Calculated properties

[DFT-PBEsol] hexagonal Ru₃Pt (space group P-6m2), on the lattice of Ru3Cu: average DOS within approximately ±0.2 eV of the Fermi level = 0.751 states/eV per atom, average band velocity magnitude at E_F = 5.298 10⁵ m/s, polarization-averaged intraband plasma energy = 7.138 eV, Drude ħω_p (ab-plane component) = 7.836 eV, intraband plasma energy for polarisation parallel to the c axis = 5.481 eV, orientation-averaged ρλ product = 6.073 10⁻¹⁶ Ω m²
[MS2] B2 MgAg: average DOS within approximately ±0.4 eV of the Fermi level = 0.281 states/eV per atom